When tetragonal Mg<sub>2</sub>Zn<sub>3</sub>SeS<sub>4</sub> (space group I-4m2) is calculated with perturbation theory (r2SCAN), the optical dielectric constant (AMSET input) is 4.8. We ran DFT-r2SCAN on CaZnNF (space group R-3m) and found that its mean sound velocity (Debye average) is 4.00 km s⁻¹, its highest acoustic velocity v<sub>max</sub> over all propagation directions is 6.99 km s⁻¹, its lowest elastic wave velocity along any direction is 3.15 km s⁻¹, its polycrystalline acoustic impedance is 28.9 MRayl and its Cahill–Watson–Pohl κ<sub>L</sub>,min at T = 300 K is 1.17 W/mK. We ran DFT-r2SCAN on tetragonal VB<sub>2</sub>PO<sub>8</sub> (space group P-4) and found that its static ε<sub>r</sub> is 6.1. We ran DFT-r2SCAN on trigonal Mg<sub>6</sub>Ti<sub>2</sub>SiC (space group P3m1) and found that its photon-energy span of the hyperbolic band is 0.00 eV, its C*<sub>ab</sub> is 4, its color coordinate L* is 91, its a* is -1, its b* is 4 and its lowest plasma energy ħω_p over all polarisations is 1.56 eV. We ran DFT-r2SCAN on SrTm2UO7 (space group Cmcm) and found that its E<sub>form</sub> is -3.64 eV/atom. We ran DFT-r2SCAN on monoclinic Zn<sub>3</sub>In<sub>2</sub>S<sub>6</sub> (space group P2/m) and found that its density ρ is 4.23 g/cm3, its energy relative to competing phases is 1 meV per atom and its cohesive energy E<sub>c</sub> is 3.33 eV/atom. Measurements on Zn3In2S6 (hexagonal) find a density of 4.31 g/cm³ (calculated from lattice parameters). When tetragonal LiSrBiTe (space group P4/nmm) is calculated with r2SCAN+rVV10, the calculated E<sub>gap</sub> is 0.00 eV. When orthorhombic cesium bismuth molybdate (space group Pccm) is calculated with DFT-r2SCAN, the mean atomic volume is 16.9 Å^3/atom.